## gas-phase dissociative electron attachment e⁻ + SeH(OEt) → SeH + OEt⁻
B2GP-PLYP-D3(BJ)//ωB97X-D3(BJ) results
remark: not checked against measurements
thermodynamic threshold energy at 0 K: 0.52 eV

## adsorbate-free Cu(111) surface, ordered monolayer of the sulfonic acid C6H6O3S (R-SO3H → RSO3* + ½ H2, R = phenyl), 5.21 molecules per nm², 2 per cell
optB88-vdW on rev-vdW-DF2 geometries results
remark: not checked against measurements; noisy by about 0.05 eV
bare-substrate work function: 5.08 eV

## W (Im-3m), yttrium on the tungsten sublattice at the γus configuration for (110) slip by 1/2[1-11]
r2SCAN results
Q_Bader(Y), site nearest the fault plane: 1.31 e
distance between yttrium and its closest atom, for Y on the site nearest the fault plane: 2.824 Å
Bader charge of Y far from the fault: 1.28 e
distance between Y and its closest neighboring atom, far from the fault: 2.813 Å
defect relaxation volume away from the fault, in the bulk-like region: 6.9 Å³

## InGaZnO4 (amorphous), In atom (bonded to 5 O and 1 H; to 6 O without the defect; 1.86 Å from the defect) at interstitial H (charge -1; as H on metal; nearest metals Zn at 1.7 Å, In at 1.9 Å, Zn at 2.6 Å, Zn at 3.4 Å and Ga at 3.4 Å)
r2SCAN results
remark: such values missed their lab check, which had only other elements; a learned potential made the glass; usually not the lowest form at this charge
¹¹⁵In NQCC (C_Q): 199 MHz
EFG asymmetry parameter η: 0.89

## HfSiO4 (I4_1/amd), Zn replacing Hf (Zn_Hf)
r²SCAN with HSE06 band edges results
remark: a further charge may be stable
highest stable charge state: 0.00 e
lowest stable charge state q: -2 e

## the reaction Ru(CH3NC(CH3)NCH2)(Me-amd)* → Ru(Me-amd)* + CH3NC(CH3)NCH2* on Ru/Si-terminated CsCl-type RuSi(110), Me-amd: N,N'-dimethylacetamidinate
rev-vdW-DF2 results
remark: this method puts whole depositions too far uphill
ΔE of reaction with adsorbates at infinite separation: 0.47 eV

## gas-phase dissociative electron attachment e⁻ + Et2S → CH3CH2SCH2 + CH3⁻, parent molecule: diethyl sulfide
ωB97M-V//ωB97X-D3(BJ) results
remark: not checked against measurements
thermodynamic threshold energy at 0 K: 3.40 eV

## oxo-transfer reaction MoOCl4 + CO → MoCl4 + CO2 in the gas phase
ωB97M-V//ωB97X-D3(BJ) results
remark: this method missed its lab check on transition metals' reaction enthalpies
molar reaction enthalpy ΔrH at T = 298 K: -113.5 kJ mol⁻¹
molar Gibbs energy change on reaction at 100 °C and a pressure of 1 bar: -116.5 kJ mol⁻¹
molar Gibbs energy change on reaction at 200 °C and a pressure of 1 bar: -116.5 kJ mol⁻¹
molar Gibbs energy change on reaction at 300 °C and a pressure of 1 bar: -116.4 kJ mol⁻¹
molar Gibbs energy change on reaction at 400 °C and a pressure of 1 bar: -116.1 kJ mol⁻¹